DFT results

Formula & Symmetry & System & Functional & Remark & Result \\
\hline
w-AlN & - & complex formed by a Zn-on-Al substitution and H in an interstitial position, total magnetic moment 1 μB for q = -1 and 0 μB for q = -2 & HISS & one charge is never the lowest (negative U); the pair isn't bound at some charges & total mass-weighted distortion ΔQ (-1/-2) 1.57 amu^½ Å; ΔR$_{max}$ between charge states -1 and -2 0.31 Å \\
amorphous oxide with a metal composition of In:Ga:Zn = 1:1:4 & - & O atom (bonded to 2 In and 2 Zn; 3.01 Å from the defect) at an O vacancy (charge 0; the missing O was bonded to 1 In, 1 Ga and 2 Zn; nearest metals Ga at 1.6 Å, Zn at 1.7 Å, In at 2.1 Å, Zn at 2.6 Å and Ga at 3.3 Å) & r2SCAN & such values missed their lab check; a learned potential made the glass & electric quadrupole coupling constant C_Q of the O-17 nucleus -2.25 MHz; electric field gradient asymmetry parameter 0.75 \\
monoclinic ZrO2 & P21/c & Mo on Zr's site, charge +1, spin 1/2, about C1 symmetry, nucleus: O with 3 Zr at 2.17 to 2.29 Å, 1 Mo at 2.19 Å and 1 O at 2.43 Å, 2.19 Å from the atom with the most spin & r2SCAN on HSE06 geometries & - & ¹⁷O NQCC -1.96 MHz; net spin within the atom's Voronoi cell 0.009 electrons \\
amorphous InGaO_x (In/Ga = 1/2) & - & Ga atom (bonded to 5 O; 3.36 Å from the defect) at an O vacancy (charge +2; the missing O was bonded to 2 In and 1 Ga; nearest metals Ga at 2.0 Å, In at 2.1 Å, In at 2.5 Å, In at 3.0 Å and In at 3.2 Å) & HSE06 on r2SCAN geometries & such values missed their lab check; a learned potential made the glass & ⁷¹Ga QCC (C_Q) 25.9 MHz \\